Computed values

formula; space group; system; method; γ_surf [J m⁻²]
orthorhombic Ni₅Fe(010) surface; Cmmm; terminated by 2 Ni, with FeNi beneath; r2SCAN meta-GGA; 2.52
MoSi2-type CuHf₂(001) surface; I4/mmm; terminated by a half layer of Cu, with Hf beneath; r2SCAN meta-GGA; 1.89
calcite-type CoCO₃(01-18) surface; -; O-terminated, with CoCO beneath; r2SCAN+U; 0.79
orthorhombic AlAu₃Mg₂(010) surface; Cmmm; Mg-terminated, with Au beneath; r2SCAN meta-GGA; 0.83